{"formula": "SrY2P", "sg": "R-3m", "xc": "HSE06", "computed E_g [eV]": 0.0}
{"formula": "B2 VRu", "case": "+3% biaxial strain parallel to (110), zero out-of-plane strain", "xc": "PBEsol", "computed E_g [eV]": 0.0, "experiment": "unstrained VRu (CsCl type, Pm-3m): band gap 0 eV (a metal, no gap)"}
{"formula": "ZrAu", "sg": "P4/nmm", "xc": "HSE06", "computed E_g [eV]": 0.0}
{"formula": "ordered Ga0.4Al0.6P0.8As0.2", "sg": "Imm2", "xc": "r2SCAN+rVV10", "computed E_g [eV]": 1.8}
{"formula": "PdCuAsO", "sg": "P4/nmm", "xc": "LDA", "computed E_g [eV]": 0.0}
{"formula": "ordered Cd0.4Hg0.4Zn0.2Se", "sg": "R3m", "case": "+2.4% biaxial strain parallel to (10-10), zero out-of-plane strain", "xc": "HSE06", "computed E_g [eV]": 0.5}
{"formula": "B5N2As3", "sg": "Imm2", "xc": "HSE06", "computed E_g [eV]": 0.7}
{"formula": "Mg3Ir2RhIn3", "sg": "P-62m", "xc": "MS-PBEl", "computed E_g [eV]": 0.0}